Calculated properties

According to rev-vdW-DF2, the reaction RhCl3* → RhCl2* + Cl* on Si-terminated MnP-type RhSi(011) (axes b < a < c) precovered with 15.2 H per nm² (1.58 nm² cell) (remark: this method missed its lab check on clean surfaces' barriers; an adsorbed state may be short-lived; the saddle has no imaginary mode on a rigid slab) has an activation energy (Ea) relative to the adsorbed reactant state of 0.71 eV.
According to optB88-vdW//rev-vdW-DF2, the reaction Co(acac)2* → Co(CH3C(O)CHC(CH2)O)(acac)* + H* on Co/Si-terminated CoSi(100) precovered with 6.4 Cl per nm² (1.56 nm² cell, acac: acetylacetonate) (remark: the same calculation in rev-vdW-DF2 missed its lab check on clean surfaces' barriers) has an activation energy (Ea) relative to the adsorbed reactant state of 1.69 eV.
At the r2SCAN+rVV10//rev-vdW-DF2 level, CO loss from Ru(CO)4* to give Ru(CO)3* and CO* on Ru(0001) with a pre-existing adlayer of 7.9 CO per nm² (1.02 nm² cell) (remark: the same calculation in rev-vdW-DF2 missed its lab check on clean surfaces' barriers; a ligand is bound by another atom than usual; only an estimate, as no saddle converged) shows an activation energy (Ea) relative to the adsorbed reactant state of 0.29 eV.
At the optB88-vdW//rev-vdW-DF2 level, the reaction Ni(CH2CHCH)(Cp)* → Ni(Cp)* + CH2CHCH* on Al-terminated Ni2Al3(10-11) (remark: the same calculation in rev-vdW-DF2 missed its lab check) shows an activation energy (Ea) relative to the adsorbed reactant state of 0.11 eV.
According to RPBE//rev-vdW-DF2, the reaction Cu(CH3N(CH3)CH2C(CH3)O)(dmap)* → Cu(dmap)* + CH3N(CH3)CH2C(CH3)O* on Al/Cu-terminated η2-CuAl(001) (axes b < c < a) (dmap: 1-dimethylamino-2-propoxide) (remark: the saddle has no imaginary mode on a rigid slab) has an activation energy (Ea) relative to the adsorbed reactant state of 0.72 eV.
According to r2SCAN+rVV10//rev-vdW-DF2, Si3H8* scission to SiH3SiH2SiH2* + H* on Si-terminated IrSi (011) (axis convention b < a < c) precovered by 8.9 Cl nm⁻² (1.57 nm² cell) (remark: the same calculation in rev-vdW-DF2 missed its lab check on clean surfaces' barriers; the saddle has no imaginary mode on a rigid slab; DFT didn't follow the whole path) has an activation energy (Ea) relative to the adsorbed reactant state of 0.28 eV and an Ea,rev (from separately adsorbed products) of 2.06 eV.
According to rev-vdW-DF2, the reaction Ti(CH3CH(CH2)CH3)CpCl2* → Ti(CH3C(CH2)CH3)CpCl2* + H* on Al-terminated γ-TiAl(110) (remark: this method missed its lab check; the barrier may be far too high, as the path may not begin at the reactant's lowest pose; further bonds break past the saddle) has an activation energy (Ea) relative to the adsorbed reactant state of 0.67 eV.
According to r2SCAN+rVV10//rev-vdW-DF2, *MoOCl4 → *MoCl4 + *O on Mo(321) predosed with silicon to 5.4 atoms nm⁻² (1.11 nm² cell) (remark: the same calculation in rev-vdW-DF2 missed its lab check on clean surfaces' barriers; it may split as it lands; the barrier may be too high, as the path starts above the reactants' lowest state; further bonds break past the saddle) has an activation energy (Ea) relative to the adsorbed reactant state of 0.53 eV.
According to optB88-vdW//rev-vdW-DF2, the reaction CH3CH(CH3)OH* → CH3CH(CH2)OH* + H* on Rh(111) precovered with 1.9 (MeCp) per nm² (1.57 nm² cell) (remark: the same calculation in rev-vdW-DF2 missed its lab check on clean surfaces' barriers) has an activation energy (Ea) relative to the adsorbed reactant state of 0.85 eV.
According to RPBE//rev-vdW-DF2, SiBr2N(CH3)2(ads) → SiBrN(CH3)2(ads) + Br(ads) on C54-TiSi2(131) (Si/Ti termination, a < b < c) (remark: a bond is so stretched that an adsorbate may be little more than its pieces; the path may not begin at the reactant's pose) has an activation energy (Ea) relative to the adsorbed reactant state of 0.16 eV.
At the RPBE//rev-vdW-DF2 level, the dissociation of adsorbed AlH(CH3)2 into adsorbed Al(CH3)2 and adsorbed H on the Al-terminated (100) surface of RuAl precovered with 2.5 ethylcyclopentadienyl (EtCp) per nm² (1.61 nm² cell) (remark: the layer rearranges into a higher form than its reference, and a lower one may exist; the search may have missed a lower arrangement of the layer; the reactant is unbound in this method, so this means little) shows an activation energy (Ea) relative to the adsorbed reactant state of 1.59 eV.
According to RPBE//rev-vdW-DF2, the reaction MoCl4* → MoCl3* + Cl* on Si-terminated Mo3Si(110) precovered with 3.7 N(CH3)2 per nm² (1.35 nm² cell) (remark: the layer rearranges into a higher form than its reference, and a lower one may exist; the search may have missed a lower arrangement of the layer) has an activation energy (Ea) relative to the adsorbed reactant state of 0.75 eV, an energy of the activated complex relative to the reactant in the gas phase of 0.59 eV and a change in apparent activation energy relative to the clean surface, both measured from the gas phase of 1.85 eV.